DFT results

r2SCAN on HSE06 geometries gives Ag on Mg's site in MgO (Fm-3m) (charge 0, spin 1/2, about D4h symmetry) a total spin population on the Ag atoms of 0.46 electrons, a total spin population on the Mg atoms of 0.01 electrons and a total spin population on the O atoms of 0.53 electrons.

DD-PBE0 on HSE06 geometries predicts that an Ag-on-Zr substitution in monoclinic zirconia (#14) (spin-1/2 center with charge -2 and roughly C1 symmetry) has a total spin population on the Ag atoms of 0.51 electrons, a total spin population on the O atoms of 0.47 electrons and a total spin population on the Zr atoms of 0.01 electrons.